Calculated properties

Calculations on the ZnS cluster model Zn(OH)(H₂O)₂-SH in the intermediate state of its Zn–S bond-breaking reaction with HF in water (3 further explicit waters, etchant at 1 mol/L, a path on which the metal first binds the new group; at this point: with the bond whole and a new group other than water on the metal) with B3LYP-D4/C-PCM yield a Zn-S distance (bond to the leaving group) of 2.261 Å, a Zn-F distance (new bond) of 1.962 Å and an angle between the new bond and the bond to the leaving group of 116 degrees.